Hg₂GeTe₄ (space group I-4, no. 82), temperature: 600, bands: hse06, carriers: holes, doping: 19; r2SCAN's bands fitted to HSE06's (with spin-orbit coupling); bandgap of the input band structure (HSE06 with SOC): 0.53 eV
Pb4Hf3TiO12 (space group Pm); HSEsol; crystal density: 9.79 g/cm3; signed distance to the hull of all other phases (positive above): 32 meV per atom
Ge2SiO6 (space group P42/mnm); DFT (r2SCAN); calculated smallest direct gap: 3.50 eV; calculated band gap in the presence of spin-orbit coupling: 3.50 eV
ScAsSe₂S (space group P6₃/m, no. 176); r2SCAN+rVV10; smallest principal value of the conduction-band effective mass tensor: 0.21 mₑ; m*e along the heaviest axis: 5.15 mₑ; interband spacing to the next-higher band at the electron band edge: 0.06 eV; minimum energy separation to the next conduction band for states near the CBM: 0.00 eV; magnitude of the exchange splitting of the conduction band edge: 0.00 eV; hole effective mass in the lightest direction: 0.44 mₑ
Ca₂AgI₅ (space group C2/m, no. 12); DFT (r2SCAN); incompressibility: 11 GPa
KAu₂ (space group Fd-3m, no. 227); DFT-PBEsol; net magnetization: 0.00 Bohr magnetons per atom
Nb₆Bi (space group Cmcm, no. 63), no spin; DFT (r2SCAN); volume: 20.2 Å3/atom
SrLa₂Al₂O₇ (space group I4/mmm, no. 139), temperature: 300, grain: 20; Boltzmann equation in PET-MAD, on a structure that the potential relaxed and DFT didn't; average lattice thermal conductivity at 300 K from the Boltzmann transport equation with a machine-learned potential: 9.01 W/(m·K); κL along the highest-κL direction (BTE, MLIP, 300 K): 10.04 W/(m·K); Boltzmann-transport lattice thermal conductivity κl along the poorest-conducting direction at 300 K from a machine-learned force field: 6.94 W/(m·K); ratio of κL along the most conductive direction to that along the least conductive at 300 K (Boltzmann transport, ML interatomic potential): 1.45; isotopically pure mean κL at 300 K (MLIP, BTE): 9.02 W/(m·K); average phonon broadening relative to mode frequency at 300 K from the BTE with a machine-learning force field: 1.95 %
Li₃BO (space group Immm, no. 71); DFT (r2SCAN); crystal density: 1.55 g/cm3; signed distance to the hull of all other phases (positive above): 138 meV per atom; cohesive energy: 3.90 eV per atom; Fermi-level density of states: 0.06 per eV per atom
YB2C2 (space group I4/mcm), (103) surface; DFT (r2SCAN); E_vac − EF: 3.02 eV
Fe2Al2SiTe2 (space group C2/m); DFT (r2SCAN); E_f: -0.28 eV per atom
cubic perovskite CsMgF₃; DFT (r2SCAN); volume: 14.8 Å3/atom